Calculated properties

CCSD(T)//ωB97X-D3(BJ) predicts that the gas-phase dissociation GaO(OH) → GaO + OH (remark: not checked against measurements) has a ΔE_diss(0 K) of 3.85 eV.
ωB97M-V//ωB97X-D3(BJ) gives the removal of NH2 from gaseous MoF(NH2) to leave MoF (remark: not checked against measurements) a ΔE_diss(0 K) of 3.48 eV.
r2SCAN-D4//ωB97X-D3(BJ) gives the gas-phase dissociation VO(OMe)2 → V(OMe)2 + O (remark: not checked against measurements) a ΔE_diss(0 K) of 6.42 eV.
ωB97M-V//ωB97X-D3(BJ) predicts that the gas-phase dissociation BCl2(NEt2) → BCl2 + NEt2 (remark: not checked against measurements) has a ΔE_diss(0 K) of 5.42 eV.
ωB97M-V//ωB97X-D3(BJ) gives the gas-phase dissociation IrMeCl → IrCl + CH3 (remark: not checked against measurements; a ground state's spin is unsure) a ΔE_diss(0 K) of 2.60 eV.
PBE0-D3(BJ)//ωB97X-D3(BJ) predicts that cleavage of the CrO2Br–Br bond in gas-phase CrO2Br2 (remark: not checked against measurements; the double hybrid and the other functionals disagree) has a ΔE_diss(0 K) of 2.37 eV.
B2GP-PLYP-D3(BJ)//ωB97X-D3(BJ) gives the gas-phase dissociation MoH(CO)3 → Mo(CO)3 + H (remark: not checked against measurements) a ΔE_diss(0 K) of 1.51 eV.
ωB97M-V//ωB97X-D3(BJ) gives the gas-phase dissociation TiHCl3 → TiHCl2 + Cl (remark: not checked against measurements) a ΔE_diss(0 K) of 3.99 eV.
ωB97M-V//ωB97X-D3(BJ) gives the gas-phase dissociation AlH2(CF3) → AlH2 + CF3 (remark: not checked against measurements) a ΔE_diss(0 K) of 3.52 eV.
B2GP-PLYP-D3(BJ)//ωB97X-D3(BJ) gives the gas-phase dissociation Ni(CO)2(N2) → Ni(CO)2 + N2 (remark: not checked against measurements) a ΔE_diss(0 K) of 0.92 eV.
ωB97M-V//ωB97X-D3(BJ) gives the gas-phase dissociation SiMe3(OEt) → SiMe2(OEt) + CH3 (remark: not checked against measurements) a ΔE_diss(0 K) of 4.06 eV.
PBE0-D3(BJ)//ωB97X-D3(BJ) gives the gas-phase dissociation BH(NMe2) → B(NMe2) + H (remark: not checked against measurements) a ΔE_diss(0 K) of 3.14 eV.
CCSD(T)//ωB97X-D3(BJ) predicts that the gas-phase dissociation Ir(OH) → Ir + OH (remark: not checked against measurements) has a ΔE_diss(0 K) of 3.35 eV.
PBE0-D3(BJ)//ωB97X-D3(BJ) gives cleavage of the Mg(OH)–Cl bond in gas-phase MgCl(OH) (remark: not checked against measurements) a ΔE_diss(0 K) of 4.66 eV.
ωB97M-V//ωB97X-D3(BJ) gives the gas-phase dissociation Zn(OMe)2 → Zn(OMe) + OCH3 (remark: not checked against measurements) a ΔE_diss(0 K) of 3.48 eV.
r2SCAN-D4//ωB97X-D3(BJ) predicts that the gas-phase dissociation GaCl3(NHMe2) → GaCl3 + HNMe2 (remark: not checked against measurements) has a ΔE_diss(0 K) of 1.62 eV.
B2GP-PLYP-D3(BJ)//ωB97X-D3(BJ) gives the gas-phase dissociation Te(SMe)2 → Te(SMe) + SMe (remark: not checked against measurements) a ΔE_diss(0 K) of 2.11 eV.
r2SCAN-D4//ωB97X-D3(BJ) gives the gas-phase dissociation SnMe3(NEt2) → SnMe3 + NEt2 (remark: not checked against measurements) a ΔE_diss(0 K) of 2.39 eV.
PBE0-D3(BJ)//ωB97X-D3(BJ) gives the gas-phase dissociation AlMe(SiMe3) → Al(SiMe3) + CH3 (remark: not checked against measurements) a ΔE_diss(0 K) of 2.32 eV.
PBE0-D3(BJ)//ωB97X-D3(BJ) predicts that cleavage of the CFCCF–F bond in gas-phase C3F3 (parent molecule: trifluoropropargyl radical) (remark: not checked against measurements; a ground state's spin is unsure) has a ΔE_diss(0 K) of 4.93 eV.
ωB97M-V//ωB97X-D3(BJ) gives the gas-phase dissociation LuMe → Lu + CH3 (remark: not checked against measurements; an atom's spin-orbit lowering may be too small) a ΔE_diss(0 K) of 3.19 eV.
r2SCAN-D4//ωB97X-D3(BJ) gives the removal of OH from gaseous TeO(OH)2 to leave TeO(OH) (remark: not checked against measurements) a ΔE_diss(0 K) of 3.07 eV.
ωB97M-V//ωB97X-D3(BJ) gives the gas-phase dissociation AlMe3(NMe3) → AlMe3 + NMe3 (remark: not checked against measurements) a ΔE_diss(0 K) of 1.18 eV.
PBE0-D3(BJ)//ωB97X-D3(BJ) gives the gas-phase dissociation Te(OH)(OiPr) → Te(OH) + OiPr (remark: not checked against measurements) a ΔE_diss(0 K) of 2.32 eV.
PBE0-D3(BJ)//ωB97X-D3(BJ) predicts that cleavage of the ScBr(NH2)–Br bond in gas-phase ScBr2(NH2) (remark: not checked against measurements) has a ΔE_diss(0 K) of 4.67 eV.
PBE0-D3(BJ)//ωB97X-D3(BJ) gives the gas-phase dissociation AuMe(PMe3) → AuMe + PMe3 (remark: not checked against measurements) a ΔE_diss(0 K) of 2.07 eV.
r2SCAN-D4//ωB97X-D3(BJ) predicts that cleavage of the GaF2–F bond in gas-phase GaF3 (remark: not checked against measurements) has a ΔE_diss(0 K) of 5.03 eV.
PBE0-D3(BJ)//ωB97X-D3(BJ) predicts that the gas-phase dissociation SnH2(OH) → SnH(OH) + H (remark: not checked against measurements) has a ΔE_diss(0 K) of 1.50 eV.
PBE0-D3(BJ)//ωB97X-D3(BJ) predicts that cleavage of the CH–Br bond in gas-phase CHBr (remark: not checked against measurements; a ground state's spin is unsure) has a ΔE_diss(0 K) of 3.45 eV.
ωB97M-V//ωB97X-D3(BJ) predicts that cleavage of the AsOI–O bond in gas-phase AsO2I (remark: not checked against measurements) has a ΔE_diss(0 K) of 2.86 eV.
PBE0-D3(BJ)//ωB97X-D3(BJ) gives gas-phase AgS homolysis to Ag and S (remark: not checked against measurements) a ΔE_diss(0 K) of 2.30 eV.
B2GP-PLYP-D3(BJ)//ωB97X-D3(BJ) gives the gas-phase dissociation SnMe2F → SnMeF + CH3 (remark: not checked against measurements) a ΔE_diss(0 K) of 1.23 eV.